* triclinic TlAuHfO5 (P1): r²SCAN net magnetization 0.00 Bohr magnetons per atom
* orthorhombic Li2B3O4N (Cmc21): r2SCANh net magnetization 0.00 Bohr magnetons per atom
* trigonal Lu2CuFeO5 (P31m): r2SCAN+U net magnetization 0.00 Bohr magnetons per atom
* monoclinic La2Cu2O5 (P2/c): r2SCAN+U net magnetization 0.00 Bohr magnetons per atom
* cubic CuSc2S4 (Fd-3m): r²SCAN net magnetization 0.00 Bohr magnetons per atom
* MgMnGe2O6 (P-3m1): r2SCAN+U (remark: the magnetic order is undecided) net magnetization 0.00 Bohr magnetons per atom
* cubic Ta2ReOs (Fm-3m): r²SCAN net magnetization 0.00 Bohr magnetons per atom
* monoclinic ZrO(CO3) (P21/m): r2SCAN+rVV10 net magnetization 0.00 Bohr magnetons per atom
* hexagonal ordered In0.4Al0.6N (P63/mmc): r²SCAN net magnetization 0.00 Bohr magnetons per atom
* A15 V3Al: r2SCAN+rVV10 net magnetization 0.00 Bohr magnetons per atom
* trigonal CoGeNS2 (P-3m1): r2SCAN+rVV10 net magnetization 0.00 Bohr magnetons per atom
* monoclinic SrLa2CoO6 (C2/m): r2SCAN+U (remark: the magnetic order is undecided) net magnetization 0.00 Bohr magnetons per atom